First-principles data

Calculations on V_O near the amorphous-Al$_2$O$_3$/SnO(001) interface (3-coordinated site (all Al) in amorphous Al$_2$O$_3$, 2.6 Å away from interface 2) with HISS (remark: one site in one model; shallow levels aren't counted; a lower structure may be missing) yield a thermodynamically stable charge state for E$_F$ at the SnO valence band maximum of 2 e and a most stable defect charge when the Fermi energy is at the bottom of the SnO conduction band of 0.00 e.